Calculated properties

With DFT-PBEsol, we obtain for TaNbO5 (Pm) (-0.8% biaxial strain in the (001) plane) a lattice constant a of 3.807 Å, a lattice constant b of 3.822 Å, a lattice constant c of 6.810 Å, a density of 6.168 g/cm³, a mean distance to the nearest neighbour of 1.909 Å and a shortest distance from Nb to its first shell of neighbours of 1.870 Å. With PBE+D3(BJ), we obtain for CdSnS3 (R3m) (+3% uniaxial strain along [1-100]) a lattice constant a of 3.920 Å, a lattice constant c of 25.09 Å, a density of 4.991 g/cm³, a mean distance to the nearest neighbour of 2.559 Å, a shortest distance from S to its first shell of neighbours of 2.452 Å and a longest distance from S to its first shell of neighbours of 3.366 Å. With DFT-r2SCAN, we obtain for ordered ZnS$_{0.5}$Se$_{0.5}$ (Pmn2$_1$, orthorhombic) (biaxially strained by -0.8% in the (010) plane) a lattice constant a of 3.869 Å, a lattice constant b of 6.809 Å, a lattice constant c of 6.351 Å, a density of 4.799 g/cm³, a mean distance to the nearest neighbour of 2.356 Å and a shortest distance from Zn to its first shell of neighbours of 2.330 Å. Calculations on InAlPSb (Pmm2, orthorhombic) (uniaxial strain ∥ [100]: +2.25%) with DFT-PBEsol yield a lattice constant a of 4.300 Å, a lattice constant b of 4.270 Å, a lattice constant c of 5.935 Å, a density of 4.488 g/cm³, a mean distance to the nearest neighbour of 2.534 Å and a shortest distance from Al to its first shell of neighbours of 2.459 Å. Calculations on lithium tantalum niobium sulfide (Li$_2$TaNbS$_6$) (R3, rhombohedral) (biaxially strained by +2% in the (0001) plane) with DFT-PBE yield a lattice constant a of 6.445 Å, a lattice constant c of 16.70 Å, a density of 3.981 g/cm³, a mean distance to the nearest neighbour of 2.385 Å, a shortest distance from Nb to its first shell of neighbours of 2.334 Å and a longest distance from Nb to its first shell of neighbours of 2.643 Å. With DFT-PBE, we obtain for the Ta-Mo-Ir-Co compound TaMoIrCo$_5$ (Amm2, orthorhombic) (biaxially strained by +2% in the (001) plane) a lattice constant a of 4.267 Å, a lattice constant b of 5.362 Å, a lattice constant c of 8.886 Å, a density of 12.48 g/cm³, a mean distance to the nearest neighbour of 2.523 Å and a shortest distance from Ir to its first shell of neighbours of 2.489 Å. Calculations on LuNbSe6 (Pm) (at 2 GPa) with PBE+D3(BJ) yield a lattice constant a of 5.240 Å, a lattice constant b of 3.530 Å, a lattice constant c of 9.289 Å, a density of 7.208 g/cm³, a mean distance to the nearest neighbour of 2.594 Å and a shortest distance from Se to its first shell of neighbours of 2.431 Å. Calculations on iron cobalt boride (FeCoB) (Amm2, orthorhombic) (uniaxial strain ∥ [100]: -3%) with DFT-PBE yield a lattice constant a of 6.884 Å, a lattice constant b of 4.286 Å, a lattice constant c of 7.118 Å, a density of 7.945 g/cm³, a mean distance to the nearest neighbour of 2.082 Å and a shortest distance from Fe to its first shell of neighbours of 2.147 Å. With DFT-PBEsol, we obtain for bismuth gallium oxide (BiGaO$_3$) (P6$_3$/mmc, hexagonal) (under 3 GPa pressure) a lattice constant a of 3.560 Å, a lattice constant c of 12.03 Å, a density of 8.219 g/cm³ and a mean distance to the nearest neighbour of 2.006 Å. With DFT-PBEsol, we obtain for ordered In$_{0.5}$Ga$_{0.5}$Sb (P3m1, trigonal) (uniaxial strain ∥ [11-20]: +1%) a lattice constant a of 4.452 Å, a lattice constant c of 7.343 Å, a density of 5.601 g/cm³, a mean distance to the nearest neighbour of 2.699 Å, a shortest distance from Sb to its first shell of neighbours of 2.659 Å and a longest distance from Sb to its first shell of neighbours of 2.824 Å. Experimentally, PbSe (clausthalite, cubic, Fm-3m) has a density of 8.1 g/cm³ (single crystal). Calculations on lead selenide (PbSe) (Cmcm, orthorhombic) with rev-vdW-DF2 yield a lattice constant a of 4.280 Å, a lattice constant b of 11.99 Å, a lattice constant c of 4.474 Å, a density of 8.279 g/cm³ and a mean distance to the nearest neighbour of 2.847 Å. Calculations on ordered Zr$_{0.5}$Ti$_{0.5}$Si (Pmmm, orthorhombic) (under 12 GPa pressure) with DFT-PBE yield a lattice constant a of 3.723 Å, a lattice constant b of 3.831 Å, a lattice constant c of 4.208 Å, a density of 5.402 g/cm³, a mean distance to the nearest neighbour of 2.671 Å and a shortest distance from Si to its first shell of neighbours of 2.671 Å. Calculations on a 2D sheet of BiSb$_3$Te$_6$ with DFT-PBEsol yield a lattice constant a of 4.261 Å, a lattice constant b of 7.394 Å, a mean distance to the nearest neighbour of 3.009 Å and a height between the outermost atoms of 7.410 Å. Calculations on cesium rubidium strontium chloride (CsRbSr$_2$Cl$_6$) (Amm2, orthorhombic) (biaxially strained by -0.5% in the (001) plane) with DFT-r2SCAN yield a lattice constant a of 10.77 Å, a lattice constant b of 4.306 Å, a lattice constant c of 14.32 Å, a density of 3.032 g/cm³, a mean distance to the nearest neighbour of 2.980 Å and a shortest distance from Sr to its first shell of neighbours of 2.849 Å. With DFT-PBEsol, we obtain for NaAuRe2O8 (I-4) (at 3 GPa) a lattice constant a of 5.256 Å, a lattice constant c of 11.17 Å, a density of 7.753 g/cm³, a mean distance to the nearest neighbour of 1.854 Å, a shortest distance from Na to its first shell of neighbours of 2.409 Å and a longest distance from Na to its first shell of neighbours of 2.535 Å. In the lab, LuSe (Fm-3m) shows a = 5.572 Å (NaCl type, 298 K). Calculations on rock salt LuSe with DFT-PBE yield a lattice constant a of 5.631 Å, a density of 9.447 g/cm³ and a mean distance to the nearest neighbour of 2.815 Å.